According to r2SCAN meta-GGA, In4SeS5 in Imma has a formation energy of -0.8 eV atom⁻¹.
According to r2SCAN meta-GGA, orthorhombic MnFe4Si3 in Amm2, No. 38 has a formation energy of -0.3 eV atom⁻¹.
At the r2SCAN+U level, rhombohedral Cr8WMo7F48 in R-3, No. 148 shows a formation energy of -2.9 eV atom⁻¹.
At the r2SCAN meta-GGA level, rhombohedral Ho6WO12 in R-3, No. 148 shows a formation energy of -3.7 eV atom⁻¹.
According to r2SCANh, tetragonal AgHg2InTe4 in I-42m, No. 121 has a formation energy of -0.3 eV atom⁻¹.
According to r2SCAN meta-GGA, monoclinic magnesium tetraphosphide in P2_1/c, No. 14 has a formation energy of -0.4 eV atom⁻¹.
According to r2SCAN meta-GGA, cubic Sr2AuSb in Fm-3m, No. 225 has a formation energy of -1.1 eV atom⁻¹.
At the r2SCANh level, tetragonal Sr16Rh8Ta7PO48 in I4/m, No. 87 shows a formation energy of -2.7 eV atom⁻¹.
At the r2SCAN meta-GGA level, wurtz-stannite Ag2HgGeS4 in Pmn21 shows a formation energy of -0.3 eV atom⁻¹.
At the r2SCAN meta-GGA level, SiSe in P21/c shows a formation energy of -0.3 eV atom⁻¹.
According to r2SCAN meta-GGA, triclinic Al7VSi8O28 in P1, No. 1 has a formation energy of -3.1 eV atom⁻¹.
According to r2SCAN meta-GGA, triclinic Zn4CrSn3P16O48 in P1, No. 1 has a formation energy of -2.1 eV atom⁻¹.
According to r2SCAN meta-GGA, hexagonal Zr6CoIn2 in P-62m, No. 189 has a formation energy of -0.3 eV atom⁻¹.
According to r2SCAN meta-GGA, hexagonal TmNb2B6 in P6/mmm, No. 191 has a formation energy of -0.8 eV atom⁻¹.
According to r2SCAN+rVV10, monoclinic Zr4AsTe5 in Cm, No. 8 has a formation energy of -1.1 eV atom⁻¹.
At the r2SCAN meta-GGA level, tetragonal Sc2Tc in I4/mmm, No. 139 shows a formation energy of -0.2 eV atom⁻¹.
According to r2SCAN+U, triclinic Lu24Cu23SbO72 in P-1, No. 2 has a formation energy of -2.3 eV atom⁻¹.
At the r2SCAN meta-GGA level, rhombohedral Ca2Ni16Ga in R3m, No. 160 shows a formation energy of -0.1 eV atom⁻¹.
At the r2SCAN meta-GGA level, Ag18PdN6Se5O18 in P1 shows a formation energy of 0.0 eV atom⁻¹.
According to r2SCAN meta-GGA, triclinic Sc7TaB24O48 in P1, No. 1 has a formation energy of -2.8 eV atom⁻¹.
At the HSE06 hybrid DFT level, rhombohedral CuTaO3 in R-3c, No. 167 shows a formation energy of -2.1 eV atom⁻¹.
According to r2SCAN+rVV10, monoclinic AuV2S4 in Cm, No. 8 has a formation energy of -0.8 eV atom⁻¹.
At the r2SCAN meta-GGA level, tetragonal HfTiSi in I4/mmm, No. 139 (no spin) shows a formation energy of -0.8 eV atom⁻¹.
According to DFT (PBEsol), Sc4TiN5 in Immm has a formation energy of -2.0 eV atom⁻¹.
At the r2SCAN meta-GGA level, orthorhombic ZnAu2AlF7 in Imma, No. 74 shows a formation energy of -2.2 eV atom⁻¹.
According to r2SCAN meta-GGA, orthorhombic Cu2TiS4 in Imma, No. 74 has a formation energy of -0.8 eV atom⁻¹.
According to r2SCAN+rVV10, tetragonal BaGaBi2 in I4/mmm, No. 139 has a formation energy of -0.6 eV atom⁻¹.
At the HSE06 hybrid DFT level, orthorhombic BaCuScS3 in Cmcm, No. 63 shows a formation energy of -1.8 eV atom⁻¹.
According to r2SCAN meta-GGA, triclinic Pd72PtSi23 in P1, No. 1 has a formation energy of -0.6 eV atom⁻¹.
At the r2SCAN meta-GGA level, Nb4GaC3 in P63/mmc (no spin) shows a formation energy of -0.7 eV atom⁻¹.
According to r2SCAN meta-GGA, Sc5BS4 in I4/m has a formation energy of -1.9 eV atom⁻¹.
According to r2SCAN meta-GGA, tetragonal CaZrV2O8 in I-4, No. 82 has a formation energy of -3.0 eV atom⁻¹.